First-principles data

According to PBE0-D3(BJ)/SMD//B3LYP-D4, the wet-etch reaction in which aqueous F⁻ breaks the Si-Si bond of silicon modeled as a Si(SiH3)(OH)2-SiH3 cluster (etchant 1 mol dm⁻³, 1 additional explicit solvent water, associative mechanism) (remark: this method missed its lab check; with so few waters the barrier may be far off) has a Gibbs free energy of activation ΔG‡ at 25 °C for the greatest climb from the reactants or any previously reached minimum of 28.4 kJ mol⁻¹ and a log10 of the per-bond transition state theory rate in s⁻¹ at 25 °C in 1 M etchant of 7.8. At the r²SCAN-D4/SMD//B3LYP-D4 level, the aqueous SiF3-N(CH3)2 + OH⁻ reaction (Si–N cleavage, SiCN cluster model) (3 added explicit waters, c(etchant) = 1 mol/L, along the associative path) (remark: this method missed its lab check; ωB97M-V's Si-N barriers are far below those from measured etch rates) shows a Gibbs free energy of activation ΔG‡ at 25 °C for the greatest climb from the reactants or any previously reached minimum of 40.7 kJ mol⁻¹ and a log10 of the per-bond transition state theory rate in s⁻¹ at 25 °C in 1 M etchant of 5.7. According to PBE0-D3(BJ)/SMD//B3LYP-D4, H3O⁺-promoted hydrolysis in water of the Al-O bond in Al(OH)2(H2O)-OSi(OH)3, a cluster model of aluminum silicate (reactants plus 3 explicit H2O, etchant conc. 1 M, hydrolysis route) (remark: this method missed its lab check; the metal has fewer neighbors than in many solids, so may react far more easily than its film; the metal may hold too few waters; ωB97M-V's barriers on metals are below measured ones; forms with a further bridge, which can be much lower, were left out) has a Gibbs free energy of activation ΔG‡ at 25 °C for the greatest climb from the reactants or any previously reached minimum of 34.8 kJ mol⁻¹ and a log10 of the per-bond transition state theory rate in s⁻¹ at 25 °C in 1 M etchant of 6.7. At the r²SCAN-D4/SMD//B3LYP-D4 level, the aqueous cleavage of the Si-N bond of Si(OPO(OH)2)(OH)2-NHSiH3 (a cluster model of nitride in phosphoric acid) by H2PO4⁻ (3 added explicit waters, c(etchant) = 1 mol/L, along the associative path) (remark: this method missed its lab check; ωB97M-V's Si-N barriers are far below those from measured etch rates) shows a Gibbs free energy of activation ΔG‡ at 25 °C for the greatest climb from the reactants or any previously reached minimum of 36.5 kJ mol⁻¹ and a log10 of the per-bond transition state theory rate in s⁻¹ at 25 °C in 1 M etchant of 6.4. According to ωB97M-V/C-PCM//B3LYP-D4, the breaking of the Mo-O bond in a cluster model of MoO3, MoO2(OH)-OMoO2OH, on reaction with H3PO4 in the aqueous phase (alternative path (not the lowest found) with the incoming ligand adding to the metal first, 2 extra explicit waters, 1 M etchant) (remark: this method missed its lab check; the metal has fewer neighbors than in many solids, so may react far more easily than its film; the metal may hold too few waters; ωB97M-V's barriers on metals are below measured ones; forms with a further bridge, which can be much lower, were left out) has a Gibbs free energy of activation ΔG‡ at 25 °C for the greatest climb from the reactants or any previously reached minimum of 69.4 kJ mol⁻¹. At the LC-ωPBE-D3(BJ)/SMD//B3LYP-D4 level, the rupture of the Si–N linkage of Si(NHSiH3)(OH)2–NHSiH3 (a molecular model of silicon nitride) by HF and H3O⁺ acting together in water (3 more waters included explicitly, 1 mol dm⁻³ etchant with its components already associated, proceeds associatively) (remark: this method missed its lab check; rough, as its top isn't a saddle; ωB97M-V's Si-N barriers are far below those from measured etch rates) shows a Gibbs free energy of activation ΔG‡ at 25 °C for the greatest climb from the reactants or any previously reached minimum of 33.5 kJ mol⁻¹ and a common logarithm of the transition-state theory (TST) rate per bond per second with 1 molar pre-associated etchant at 25 °C of 6.9. At the DLPNO-CCSD(T)/CBS//B3LYP-D4 plus ωB97M-V/SMD solvation level, HF attack on a Ge(OH)3-OSiH3 cluster representing oxidized SiGe with Ge–O bond rupture in aqueous medium (etchant 1 mol dm⁻³, 1 additional explicit solvent water, associative mechanism) (remark: this method missed its lab check) shows a Gibbs free energy of activation ΔG‡ at 25 °C for the greatest climb from the reactants or any previously reached minimum of 60.1 kJ mol⁻¹ and a log10 of the per-bond transition state theory rate in s⁻¹ at 25 °C in 1 M etchant of 2.3. According to ωB97M-V/C-PCM//B3LYP-D4, the aqueous cleavage of the Si-Si bond of SiF3-SiH2PH2 (a cluster model of phosphorus-doped silicon) by water (neat H₂O, associative path, 3 added explicit H₂O) (remark: this method missed its lab check) has a Gibbs free energy of activation ΔG‡ at 25 °C for the greatest climb from the reactants or any previously reached minimum of 101.6 kJ mol⁻¹ and a log10 of the pseudo-first-order Eyring rate constant per bond in s⁻¹ at 25 °C in pure water of -5.0.